Simulation summary

[CHGNet 0.3.0 (machine-learned potential)] Mg14AlGa [Amm2], +1.5% shear strain between [100] and [001]: strain energy per atom = 0.137 meV atom⁻¹, shear stress τ = 0.133 GPa
[DFT (PBE)] Al2 As3 Ga3 N2 [Imm2]: E_f = -0.32 eV per atom
[PBEsol+D3(BJ)] InBAs2 [P-4m2], +3% biaxial strain in the (001) plane: calculated band gap Eg = 0.00 eV
[DFT (PBEsol)] ZrSi2O6 [C222], on the lattice of GeSi2O6: directionally averaged hole effective mass (harmonic mean) = 2.391 m₀